Computed values

Within PBE, the (110) surface of orthorhombic TiCoCu2 in Pmmm (8.7 Å thick film) (remark: doubtful) is found to have a net magnetization of 0.00 μ_B/atom.
A film, in (001) orientation, of Fe (thickness t ≈ 13 Å) was studied in PBE, where its net magnetization equals 2.37 μ_B/atom.